Relaxed structures from a DFT study of the reaction SiH3(NiPr2) → SiH3* + NiPr2* (dissociative adsorption) on bare Ta(110)

They can include metastable forms and reference structures, such as a clean host or a free molecule. Learned potentials proposed many of the starting structures, and made any amorphous part.

A slab (C6H17NSiTa64), relaxed in r2SCAN+rVV10 with the first 32 atoms held:
89
Lattice="11.4097 0 0 -3.8032 10.7572 0 0 0 25" pbc="T T F"
Ta 0.951 1.345 6
Ta 3.803 1.345 6
Ta 6.656 1.345 6
Ta 9.508 1.345 6
Ta 0 4.034 6
Ta 2.852 4.034 6
Ta 5.705 4.034 6
Ta 8.557 4.034 6
Ta -0.951 6.723 6
Ta 1.902 6.723 6
Ta 4.754 6.723 6
Ta 7.606 6.723 6
Ta -1.902 9.412 6
Ta 0.951 9.412 6
Ta 3.803 9.412 6
Ta 6.656 9.412 6
Ta 0 0 8.329
Ta 2.852 0 8.329
Ta 5.705 0 8.329
Ta 8.557 0 8.329
Ta -0.951 2.689 8.329
Ta 1.902 2.689 8.329
Ta 4.754 2.689 8.329
Ta 7.606 2.689 8.329
Ta -1.902 5.379 8.329
Ta 0.951 5.379 8.329
Ta 3.803 5.379 8.329
Ta 6.656 5.379 8.329
Ta -2.852 8.068 8.329
Ta 0 8.068 8.329
Ta 2.852 8.068 8.329
Ta 5.705 8.068 8.329
Ta 0.948 1.347 10.633
Ta 3.8 1.343 10.644
Ta 6.658 1.344 10.643
Ta 9.51 1.347 10.632
Ta -0.002 4.031 10.632
Ta 2.84 4.021 10.632
Ta 8.557 4.035 10.646
Ta -0.95 6.72 10.642
Ta 4.742 6.733 10.647
Ta -1.902 9.418 10.643
Ta 6.659 9.429 10.633
Ta 5.695 4.037 10.652
Ta 1.905 6.719 10.685
Ta 7.6 6.733 10.65
Ta 0.952 9.415 10.662
Ta 3.807 9.413 10.683
Ta 2.797 0.04 12.889
Ta 5.668 0.044 12.894
Ta 8.567 0.026 12.872
Ta -0.941 2.684 12.886
Ta 1.909 2.7 12.89
Ta 4.745 2.69 12.882
Ta 7.621 2.665 12.884
Ta -1.874 5.377 12.888
Ta 0.927 5.362 12.87
Ta 6.69 5.362 12.885
Ta -0.057 8.095 12.866
Ta 8.544 8.079 12.883
Ta 7.596 10.749 12.89
Ta 3.825 5.371 12.968
Ta 5.709 8.058 12.979
Ta 2.78 8.115 13.154
H 3.592 5.476 14.841
H 5.499 8.252 14.846
Si 4.504 6.89 14.99
H 1.705 10.254 15.234
H 1.663 6.337 15.301
N 2.984 7.912 15.466
H 0.3 8.458 15.569
H 4.209 9.557 15.606
C 1.897 7.059 16.096
H 6.611 0.509 16.197
C 3.36 9.188 16.19
C 2.312 10.296 16.155
H 5.149 6.461 16.26
C 0.602 7.798 16.392
H -0.191 7.062 16.532
H 1.597 10.244 16.976
H 3.227 5.657 17.127
C 2.312 6.222 17.305
H 0.665 8.399 17.299
H 1.515 5.502 17.501
C 3.86 8.998 17.619
H 4.592 8.194 17.696
H 4.342 9.925 17.939
H 2.446 6.821 18.204
H 3.042 8.8 18.312

A slab (C6H17NSiTa64), relaxed in r2SCAN+rVV10 with the first 32 atoms held:
89
Lattice="11.4097 0 0 -3.8032 10.7572 0 0 0 25" pbc="T T F"
Ta 0.951 1.345 6
Ta 3.803 1.345 6
Ta 6.656 1.345 6
Ta 9.508 1.345 6
Ta 0 4.034 6
Ta 2.852 4.034 6
Ta 5.705 4.034 6
Ta 8.557 4.034 6
Ta -0.951 6.723 6
Ta 1.902 6.723 6
Ta 4.754 6.723 6
Ta 7.606 6.723 6
Ta -1.902 9.412 6
Ta 0.951 9.412 6
Ta 3.803 9.412 6
Ta 6.656 9.412 6
Ta 0 0 8.329
Ta 2.852 0 8.329
Ta 5.705 0 8.329
Ta 8.557 0 8.329
Ta -0.951 2.689 8.329
Ta 1.902 2.689 8.329
Ta 4.754 2.689 8.329
Ta 7.606 2.689 8.329
Ta -1.902 5.379 8.329
Ta 0.951 5.379 8.329
Ta 3.803 5.379 8.329
Ta 6.656 5.379 8.329
Ta -2.852 8.068 8.329
Ta 0 8.068 8.329
Ta 2.852 8.068 8.329
Ta 5.705 8.068 8.329
Ta 3.804 1.343 10.649
Ta 6.658 1.339 10.639
Ta 0.952 1.35 10.637
Ta 9.512 1.35 10.613
Ta -0.001 4.029 10.633
Ta 2.854 4.039 10.642
Ta 5.706 4.036 10.646
Ta 8.557 4.028 10.636
Ta -0.959 6.702 10.614
Ta 7.605 6.721 10.643
Ta 6.66 9.415 10.65
Ta 1.908 6.74 10.708
Ta 4.761 6.733 10.677
Ta -1.902 9.41 10.659
Ta 0.961 9.42 10.665
Ta 3.814 9.411 10.666
Ta -0.002 0.015 12.886
Ta 5.701 0.006 12.941
Ta 8.605 0.025 12.868
Ta 2.818 0.052 12.9
Ta 1.885 2.724 12.881
Ta 4.757 2.69 12.893
Ta 7.603 2.684 12.882
Ta 10.442 2.684 12.876
Ta 3.852 5.343 12.88
Ta 6.709 5.33 12.893
Ta -1.877 5.401 12.887
Ta 0.963 5.351 12.872
Ta 5.787 8.041 12.925
Ta -0.089 8.06 12.902
Ta 8.53 8.066 12.895
Ta 2.918 8.103 13.162
H 3.365 9.938 13.95
H -0.073 8.032 14.863
Si 1.12 9.102 14.944
H 1.379 6.275 15.21
H 5.293 9.011 15.248
H 3.819 5.582 15.358
N 2.537 7.984 15.495
H 5.173 7.281 15.699
C 2.033 6.657 16.013
C 5.001 8.301 16.044
H 3.407 10.68 15.995
C 3.137 5.637 16.222
H 0.698 9.8 16.186
H 2.701 4.647 16.357
C 3.559 8.546 16.477
H 5.682 8.497 16.876
C 3.374 10.011 16.858
H 3.757 5.862 17.093
H 0.308 7.434 17.091
C 1.162 6.777 17.259
H 3.412 7.974 17.396
H 2.442 10.183 17.393
H 0.777 5.789 17.519
H 4.197 10.297 17.516
H 1.719 7.152 18.121

A slab (C6H17NSiTa64), relaxed in r2SCAN+rVV10 with the first 32 atoms held:
89
Lattice="11.4097 0 0 -3.8032 10.7572 0 0 0 25" pbc="T T F"
Ta 0.951 1.345 6
Ta 3.803 1.345 6
Ta 6.656 1.345 6
Ta 9.508 1.345 6
Ta 0 4.034 6
Ta 2.852 4.034 6
Ta 5.705 4.034 6
Ta 8.557 4.034 6
Ta -0.951 6.723 6
Ta 1.902 6.723 6
Ta 4.754 6.723 6
Ta 7.606 6.723 6
Ta -1.902 9.412 6
Ta 0.951 9.412 6
Ta 3.803 9.412 6
Ta 6.656 9.412 6
Ta 0 0 8.329
Ta 2.852 0 8.329
Ta 5.705 0 8.329
Ta 8.557 0 8.329
Ta -0.951 2.689 8.329
Ta 1.902 2.689 8.329
Ta 4.754 2.689 8.329
Ta 7.606 2.689 8.329
Ta -1.902 5.379 8.329
Ta 0.951 5.379 8.329
Ta 3.803 5.379 8.329
Ta 6.656 5.379 8.329
Ta -2.852 8.068 8.329
Ta 0 8.068 8.329
Ta 2.852 8.068 8.329
Ta 5.705 8.068 8.329
Ta 6.652 1.348 10.634
Ta 9.502 1.337 10.626
Ta 0.942 1.35 10.643
Ta 8.565 4.027 10.643
Ta -0.949 6.729 10.65
Ta 4.766 6.73 10.622
Ta 7.615 6.719 10.642
Ta -1.906 9.413 10.645
Ta 0.942 9.421 10.647
Ta 3.803 9.414 10.622
Ta 6.648 9.403 10.64
Ta 3.792 1.355 10.655
Ta 2.848 4.027 10.662
Ta 5.706 4.032 10.655
Ta 0.017 4.052 10.685
Ta 1.907 6.71 10.691
Ta 10.442 2.695 12.839
Ta 5.684 0.006 12.909
Ta 2.771 0.05 12.875
Ta 4.795 2.631 12.9
Ta 7.614 2.657 12.885
Ta 3.927 5.345 12.931
Ta -1.9 5.408 12.862
Ta 6.725 5.352 12.901
Ta 5.703 8.017 12.906
Ta -0.015 8.118 12.904
Ta 2.842 8.078 12.901
Ta 8.516 8.096 12.882
Ta 4.755 10.738 12.863
Ta 7.57 10.748 12.878
Ta 1.891 2.704 12.958
Ta 0.934 5.398 13.176
H 1.473 9.066 13.943
H 3.793 5.226 14.906
Si 2.768 6.455 14.978
H 0.925 2.856 15.068
H 2.736 3.106 15.238
H 0.052 7.231 15.327
H -1.334 5.023 15.418
N 1.254 5.547 15.541
C 1.764 3.083 15.759
C 0.173 6.45 16.097
C -1.17 5.746 16.231
H -1.976 6.482 16.196
H 3.237 7.181 16.191
H 1.806 2.245 16.456
C 1.501 4.39 16.484
H 0.562 4.259 17.028
H 3.598 4.577 17.05
H -1.264 5.197 17.172
H 1.447 7.723 17.343
C 0.511 7.169 17.4
C 2.611 4.619 17.513
H -0.29 7.881 17.608
H 2.516 5.571 18.028
H 0.557 6.475 18.241
H 2.565 3.822 18.259

A slab (C6H17NSiTa64), relaxed in r2SCAN+rVV10 with the first 32 atoms held:
89
Lattice="11.4097 0 0 -3.8032 10.7572 0 0 0 25" pbc="T T F"
Ta 0.951 1.345 6
Ta 3.803 1.345 6
Ta 6.656 1.345 6
Ta 9.508 1.345 6
Ta 0 4.034 6
Ta 2.852 4.034 6
Ta 5.705 4.034 6
Ta 8.557 4.034 6
Ta -0.951 6.723 6
Ta 1.902 6.723 6
Ta 4.754 6.723 6
Ta 7.606 6.723 6
Ta -1.902 9.412 6
Ta 0.951 9.412 6
Ta 3.803 9.412 6
Ta 6.656 9.412 6
Ta 0 0 8.329
Ta 2.852 0 8.329
Ta 5.705 0 8.329
Ta 8.557 0 8.329
Ta -0.951 2.689 8.329
Ta 1.902 2.689 8.329
Ta 4.754 2.689 8.329
Ta 7.606 2.689 8.329
Ta -1.902 5.379 8.329
Ta 0.951 5.379 8.329
Ta 3.803 5.379 8.329
Ta 6.656 5.379 8.329
Ta -2.852 8.068 8.329
Ta 0 8.068 8.329
Ta 2.852 8.068 8.329
Ta 5.705 8.068 8.329
Ta 3.803 1.342 10.638
Ta 6.656 1.337 10.609
Ta 0.956 1.356 10.639
Ta 9.512 1.353 10.649
Ta -0.007 4.034 10.624
Ta 2.849 4.018 10.633
Ta -0.948 6.728 10.648
Ta -1.899 9.424 10.615
Ta 0.948 9.407 10.649
Ta 3.807 9.417 10.635
Ta 6.658 9.407 10.639
Ta 5.709 4.022 10.659
Ta 8.557 4.046 10.669
Ta 1.902 6.718 10.672
Ta 4.751 6.716 10.666
Ta 7.598 6.71 10.688
Ta 7.647 2.608 12.834
Ta 5.693 8.032 12.848
Ta 0 0.011 12.874
Ta 5.708 0.033 12.875
Ta -0.883 2.713 12.881
Ta 1.959 2.68 12.9
Ta 4.77 2.66 12.894
Ta 0.9 5.349 12.907
Ta 0.005 8.034 12.887
Ta -2.871 8.158 12.855
Ta -0.984 10.749 12.88
Ta 4.737 10.727 12.879
Ta 3.842 5.255 12.998
Ta 9.492 5.393 13.034
Ta 2.811 8.16 12.991
Ta 6.693 5.32 13.075
N 8.089 5.37 14.819
Si 2.374 6.363 14.839
H 7.619 3.342 14.903
H 3.883 5.625 14.886
H 8.578 7.398 14.882
H 2.916 7.902 14.91
H 6.068 7.093 15.373
H -1.291 3.688 15.468
C 7.983 4.115 15.629
C 8.189 6.635 15.607
C 6.867 7.201 16.123
C 9.295 3.563 16.184
H 5.938 4.455 16.287
H -1.194 6.291 16.303
H 2.109 6.259 16.302
H 6.982 8.263 16.344
H 9.182 2.496 16.388
C 6.89 4.107 16.692
C -2.147 6.657 16.689
H 6.754 3.082 17.043
H 6.524 6.696 17.026
H -2.007 7.688 17.02
H 9.59 4.058 17.109
H 7.161 4.717 17.555
H 8.975 6.065 17.559

A slab (C6H17NSiTa64), relaxed in r2SCAN+rVV10 with the first 32 atoms held:
89
Lattice="11.4097 0 0 -3.8032 10.7572 0 0 0 25" pbc="T T F"
Ta 0.951 1.345 6
Ta 3.803 1.345 6
Ta 6.656 1.345 6
Ta 9.508 1.345 6
Ta 0 4.034 6
Ta 2.852 4.034 6
Ta 5.705 4.034 6
Ta 8.557 4.034 6
Ta -0.951 6.723 6
Ta 1.902 6.723 6
Ta 4.754 6.723 6
Ta 7.606 6.723 6
Ta -1.902 9.412 6
Ta 0.951 9.412 6
Ta 3.803 9.412 6
Ta 6.656 9.412 6
Ta 0 0 8.329
Ta 2.852 0 8.329
Ta 5.705 0 8.329
Ta 8.557 0 8.329
Ta -0.951 2.689 8.329
Ta 1.902 2.689 8.329
Ta 4.754 2.689 8.329
Ta 7.606 2.689 8.329
Ta -1.902 5.379 8.329
Ta 0.951 5.379 8.329
Ta 3.803 5.379 8.329
Ta 6.656 5.379 8.329
Ta -2.852 8.068 8.329
Ta 0 8.068 8.329
Ta 2.852 8.068 8.329
Ta 5.705 8.068 8.329
Ta 3.801 1.34 10.637
Ta 6.656 1.347 10.615
Ta 0.952 1.355 10.641
Ta -0.01 4.03 10.617
Ta 2.851 4.019 10.637
Ta -1.895 9.422 10.606
Ta 0.947 9.404 10.646
Ta 3.807 9.417 10.639
Ta 6.66 9.406 10.637
Ta 9.507 1.351 10.651
Ta 5.719 4.027 10.673
Ta 8.556 4.044 10.666
Ta -0.952 6.723 10.653
Ta 1.902 6.718 10.672
Ta 4.751 6.714 10.656
Ta 7.603 6.704 10.697
Ta 5.682 8.023 12.818
Ta 5.705 0.026 12.862
Ta 11.401 0.011 12.874
Ta 7.633 2.621 12.856
Ta -0.892 2.709 12.87
Ta 1.954 2.68 12.903
Ta 4.758 2.655 12.883
Ta 0.895 5.348 12.888
Ta -0.003 8.033 12.886
Ta -2.848 8.151 12.856
Ta -0.995 10.747 12.876
Ta 4.733 10.718 12.883
Ta 3.861 5.264 12.995
Ta 2.81 8.151 12.998
Ta 6.726 5.307 13.133
Ta 9.471 5.406 13.075
Si 2.367 6.334 14.828
H 7.921 7.66 14.796
N 8.124 5.54 14.903
H 3.875 5.584 14.888
H 2.858 7.889 14.919
H 7.821 2.563 15.112
H 10.086 3.427 15.385
H 6.384 3.528 15.631
H 5.803 6.836 15.596
C 7.977 6.869 15.587
C 7.423 3.284 15.859
C 8.305 4.51 15.996
H -1.317 7.176 15.973
C 9.752 4.08 16.206
H -0.968 4.921 16.252
H 2.097 6.213 16.29
C 6.63 7.036 16.289
C -2.273 7.276 16.491
H 6.526 8.057 16.66
H 7.443 2.702 16.786
H -2.395 8.324 16.769
H 7.982 4.994 16.921
H 9.844 3.496 17.126
H 6.52 6.355 17.136
H -2.246 6.687 17.41

A slab (C6H17NSiTa64), relaxed in r2SCAN+rVV10 with the first 32 atoms held:
89
Lattice="11.4097 0 0 -3.8032 10.7572 0 0 0 25" pbc="T T F"
Ta 0.951 1.345 6
Ta 3.803 1.345 6
Ta 6.656 1.345 6
Ta 9.508 1.345 6
Ta 0 4.034 6
Ta 2.852 4.034 6
Ta 5.705 4.034 6
Ta 8.557 4.034 6
Ta -0.951 6.723 6
Ta 1.902 6.723 6
Ta 4.754 6.723 6
Ta 7.606 6.723 6
Ta -1.902 9.412 6
Ta 0.951 9.412 6
Ta 3.803 9.412 6
Ta 6.656 9.412 6
Ta 0 0 8.329
Ta 2.852 0 8.329
Ta 5.705 0 8.329
Ta 8.557 0 8.329
Ta -0.951 2.689 8.329
Ta 1.902 2.689 8.329
Ta 4.754 2.689 8.329
Ta 7.606 2.689 8.329
Ta -1.902 5.379 8.329
Ta 0.951 5.379 8.329
Ta 3.803 5.379 8.329
Ta 6.656 5.379 8.329
Ta -2.852 8.068 8.329
Ta 0 8.068 8.329
Ta 2.852 8.068 8.329
Ta 5.705 8.068 8.329
Ta 3.807 1.345 10.639
Ta 6.653 1.341 10.61
Ta 0.958 1.356 10.637
Ta 0.002 4.031 10.619
Ta 2.852 4.02 10.636
Ta -1.9 9.416 10.617
Ta 3.804 9.415 10.632
Ta 6.657 9.411 10.63
Ta 9.512 1.349 10.65
Ta 5.714 4.026 10.665
Ta 8.56 4.05 10.688
Ta -0.953 6.726 10.651
Ta 1.897 6.719 10.669
Ta 4.739 6.716 10.658
Ta 7.598 6.707 10.703
Ta 0.94 9.405 10.651
Ta 7.625 2.587 12.843
Ta 5.676 8.029 12.806
Ta -0.006 0.031 12.867
Ta 5.702 0.034 12.867
Ta -0.86 2.703 12.851
Ta 1.96 2.671 12.908
Ta 4.786 2.678 12.897
Ta 0.919 5.342 12.899
Ta -0.025 8.028 12.9
Ta -2.852 8.166 12.866
Ta -0.982 10.748 12.874
Ta 4.735 10.695 12.881
Ta 3.823 5.27 13.004
Ta 2.808 8.163 12.994
Ta 6.686 5.27 13.096
Ta -1.924 5.455 13.056
H 9.774 4.112 14.744
N 8.09 5.342 14.798
Si 2.345 6.372 14.84
H 6.395 6.565 14.797
H 3.863 5.667 14.885
H 2.837 7.925 14.917
H 7.637 2.737 15.331
H 8.556 7.934 15.326
C 8.998 4.448 15.529
C 7.197 6.226 15.557
C 8.386 3.143 16.03
C 7.816 7.536 16.039
H 9.159 2.387 16.174
H -1.097 6.032 16.217
H 7.05 8.296 16.192
H 5.922 4.635 16.304
H 2.091 6.263 16.306
C -1.562 5.123 16.6
C 6.394 5.549 16.662
H -0.767 4.438 16.903
H 7.868 3.297 16.977
H 5.607 6.228 16.994
H 8.353 7.386 16.977
H 7.024 5.323 17.524
H 9.255 5.361 17.484
